## polar orthorhombic hafnium dioxide (Pca2₁, No. 29), vacancy–Al defect pair (V_O–Al_Hf), charge 0, spin 1/2, on the O site with 4 Hf at a mean 2.18 Å, about C1 symmetry, nucleus: Hf with 6 O at 2.03 to 2.25 Å, 3.42 Å from the atom with the most spin
r²SCAN on HSE06 geometries results
remark: hardly checked against measurements for such a metal; the electron may be partly the host's own; the orbital term is left out, and may be large; the isotropic part lacks core polarization
¹⁷⁷Hf Fermi contact hyperfine interaction: 22.1 MHz
dipolar ¹⁷⁷Hf hyperfine coupling constant T (A∥ = a_iso + 2T): 6.75 MHz